Computed values

[r²SCAN] ZrPdSi (space group Pnma): bulk modulus B = 172 GPa